Calculated properties

Q: What does LDA give for Zr2Ta2Rh (space group I4/mmm)?
A: The density of states N(E) averaged over approximately EF ± 0.2 eV is 0.941 states/eV per atom.

Task: estimate the vdW-DF-C09 result for ordered Mg0.5Zn0.5Rh (space group Fm-3m, No. 225).
Answer: density of states N(E) averaged over approximately EF ± 0.2 eV 0.739 states/eV per atom and avg. Fermi velocity vF 4.991 10⁵ m/s

Q: What does WC give for Ta3Ru2In3 (space group P-62m)?
A: The density of states N(E) averaged over approximately EF ± 0.2 eV is 0.442 states/eV per atom.

Q: What does vdW-DF-cx give for SnPt4 (space group I4/m, No. 87)?
A: The density of states N(E) averaged over approximately EF ± 0.2 eV is 0.735 states/eV per atom.

Task: estimate the HSE result for AlV2 (space group Cmcm, No. 63) (biaxially strained by +3% in the (010) plane).
Answer: density of states N(E) averaged over approximately EF ± 0.2 eV 0.592 states/eV per atom, strain-induced change in total energy 15.79 meV/atom and average in-plane stress (tensile positive) 6.088 GPa

Task: estimate the MS-PBEl result for CuRh2Hf3 (space group P4/mmm, No. 123) (in the Hf3Co2Cu lattice).
Answer: density of states N(E) averaged over approximately EF ± 0.2 eV 0.755 states/eV per atom

Task: estimate the LDA result for Fe5Ge (space group P-3m1, No. 164).
Answer: density of states N(E) averaged over approximately EF ± 0.2 eV 0.971 states/eV per atom, spin polarisation in the vicinity of the Fermi level -3.94 % and largest local spin magnetic moment μ_spin 2.256 μ_B

Q: What does GGA-PBEsol give for InAgCa2 (space group P4/mmm, No. 123)?
A: The density of states N(E) averaged over approximately EF ± 0.2 eV is 0.651 states/eV per atom, the GH is 19.52 GPa, the isotropic Young's modulus in the Voigt–Reuss–Hill (VRH) scheme is 50.48 GPa, the C11 is 79.35 GPa, the C12 is 8.77 GPa and the C13 is 32.66 GPa.

Q: What does r²SCAN give for Sc5SbAs4 (space group Immm)?
A: The density of states N(E) averaged over approximately EF ± 0.2 eV is 0.124 states/eV per atom.

Q: What does OFR2 give for ordered Ga0.8Al0.2As0.2Sb0.8 (space group R3m, No. 160)?
A: The density of states N(E) averaged over approximately EF ± 0.2 eV is 0.035 states/eV per atom.

Q: What does v2-sregTM give for NbSi2 (space group Cmcm) (+1.2% biaxial strain in the (001) plane)?
A: The density of states N(E) averaged over approximately EF ± 0.2 eV is 0.419 states/eV per atom.

Task: estimate the r2SCAN+SOC result for LaRu2Zn2C (space group P4/mmm).
Answer: density of states N(E) averaged over approximately EF ± 0.2 eV 0.480 states/eV per atom

Task: estimate the AM05 result for HgAg2GeSe4 (space group I-42m, No. 121).
Answer: density of states N(E) averaged over approximately EF ± 0.2 eV 0.100 states/eV per atom

Task: estimate the HSE result for ZrHfY (space group P3m1, No. 156).
Answer: density of states N(E) averaged over approximately EF ± 0.2 eV 1.229 states/eV per atom and avg. Fermi velocity vF 2.897 10⁵ m/s

Q: What does LDA give for Al2Nb (space group P6/mmm, No. 191)?
A: The density of states N(E) averaged over approximately EF ± 0.2 eV is 0.580 states/eV per atom and the avg. Fermi velocity vF is 4.321 10⁵ m/s.

Q: What does HSE give for CoCdOS (space group P4/nmm, No. 129)?
A: The density of states N(E) averaged over approximately EF ± 0.2 eV is 0.131 states/eV per atom, the spin polarisation in the vicinity of the Fermi level is 42.26 % and the largest local spin magnetic moment μ_spin is 2.569 μ_B.